Compound & Space group & Method & Result \\
\hline
Ga$_2$AlTe$_3$ & C2/m, #12 & HSE & calculated min. direct gap 2.01 eV; calculated E$_g$ (with SOC) 1.87 eV; calculated direct band gap with SOC 1.94 eV \\
FeCo$_2$Pd$_6$ & C2/m, #12 & r²SCAN & iron 3d occupation number per atom 6.4; occupied Fe 3d band center relative to the Fermi level -3.79 eV; cobalt 3d occupation number per atom 7.6; occupied Co 3d band center relative to the Fermi level -2.92 eV; palladium 4d occupation number per atom 9.3; occupied Pd 4d band center relative to the Fermi level -2.90 eV \\
La$_4$Cu$_6$MnS$_{10}$ & P-1, #2 & r²SCAN & centroid of the occupied Mn 3d PDOS (E$_{VBM}$ = 0) -3.14 eV; sulfur 3p occupation number per atom 4.8; centroid of the occupied S 3p PDOS (E$_{VBM}$ = 0) -3.45 eV \\
SrBi$_3$ & Pm-3m, #221 & r²SCAN+rVV10 & elastic tensor component C$_{11}$ 59.5 GPa; elastic tensor component C$_{12}$ 43.0 GPa; elastic tensor component C$_{44}$ 20.8 GPa \\
CuAl$_2$Cr$_3$Se$_8$ & R3m, #160 & r²SCAN & m$_e$* (∥ ab) 0.69 m_0; electron effective mass along c 6.4 m_0 \\
C18H12FNO3 & P-1 & r²SCAN+rVV10 shifted to the HSE06 gap & refractive index (589 nm, nearly ⊥ bc plane) 1.78; refractive index (589 nm, 31° from c) 1.92; refractive index at 589 nm for light polarized at 33° to b 2.24 \\
DyNiGa$_2$ & Cmcm, #63 & r²SCAN & gallium 4p occupation number per atom 2.3; occupied Ga 4p band center relative to the Fermi level -2.94 eV \\
NaTiCl$_2$F$_2$ & C2/c, #15 & HSE & largest unsigned sphere-projected magnetic moment among titanium sites 0.66 μ_B \\